Simulation summary

When KZn2Sb2 [I4/mmm, #139] is calculated with r2SCAN+rVV10, the volume is 27.0 Å^3/atom.

We ran r²SCAN on RbNaBr6 [P2/m, #10] and found that its volume is 35.1 Å^3/atom.

We ran PBEsol, quasi-harmonic to first order on CaHg3 [Pm-3m, #221] and found that its αL (directional mean, 300 K, PBEsol) is 33.3 ppm/°C, its GGA-PBEsol mean Grüneisen coefficient at 300 K is 2.63 and its αV BT (300 K, PBEsol) is 4.53 MPa/K.

When HgZnGeS4 [I-4] is calculated with r2SCAN with independent particles and HSE06's gap, at long wavelengths, the long-wavelength birefringence in the independent-particle approximation is 0.057 and the static refractive index in the independent-particle approximation is 2.42.

When CsPbF3 [R3c] is calculated with at 0 K, r2SCAN, the largest clamped electro-optic coefficient is 9.32 pm/V, the clamped Pockels figure of merit n³r maximised over direction is 43.3 pm/V and the maximum clamped n³r/ε (ε along the applied field) is 3.17 pm/V.

When MgAg5Zn4 [C2221] is calculated with r²SCAN, the magnetic moment per atom is 0.00 Bohr magnetons per atom.

When AgGaSiSe4 [I-4, #82] is calculated with r²SCAN, the volume is 25.5 Å^3/atom.

When Rh3Pb3Sn4 [Im-3m, #229] is calculated with r²SCAN, the magnetic moment per atom is 0.00 Bohr magnetons per atom.

We ran r²SCAN on La4Bi3Te [Pm-3m, #221] and found that its logarithmic average phonon frequency ω_log in r2SCAN is 11.2 meV and its λ⟨ω²⟩ (r2SCAN) is 27 meV².

We ran r²SCAN on BaPtP [P213] and found that its crystal density is 8.51 g/cm³, its energy relative to competing phases is -142 meV/atom, its crystal binding energy relative to isolated atoms is 4.96 eV atom⁻¹ and its DOS at the Fermi level is 0.31 per eV per atom.

When KNa2CuO2 [I4mm] is calculated with r²SCAN, the crystal density is 2.98 g/cm³, the energy relative to competing phases is 7 meV/atom and the crystal binding energy relative to isolated atoms is 3.33 eV atom⁻¹.

When LaAc3Ni2Pd2 [Pmm2, #25] is calculated with GGA-PBEsol, the volume is 25.0 Å^3/atom.